{"formula": "Zn interstitial at the a-SiO₂/a-InGaZnO₄ interface, structural model 2", "case": "3.9 Å into the amorphous SiO2 from interface 2, bonded to 3 O at charge +2, unbonded at charge 0", "xc": "HSE06", "remark": "one site in one model; one charge is only metastable; not converged with the cell's size; its depth differs with its charge; this method missed its lab check; includes rebonding", "vertical charge transition level above the VBM of amorphous InGaZnO₄ (charge +1 → +2) [eV]": 0.74, "reorganisation energy released in charge state +2 after vertical charge transition from +1 [eV]": 3.37, "ΔQ = (Σ mi ΔR_i²)^½ between charge states +2 and +1 [amu^½ Å]": 17.7}